HSE06 hybrid DFT run on LiTiF5 (space group C2/c), S on F's site, site 4e at 0 0.93 0.25 (remark: further charges may be stable) finished: (+3/+1) transition level above the valence band = 3.62 eV, (+3/+1) transition level below the conduction band = 2.75 eV, (+1/0) donor level above the valence band = 3.76 eV, (+1/0) donor level below the conduction band = 2.62 eV, (0/-1) acceptor level above the valence band = 4.36 eV, (0/-1) acceptor level below the conduction band = 2.01 eV
r2SCAN with HSE06 band edges run on BaSi4O9 (space group P-6c2), K replacing Ba (remark: further charges may be stable) finished: (0/-1) acceptor level above the valence band = 1.28 eV, (0/-1) acceptor level below the conduction band = 4.90 eV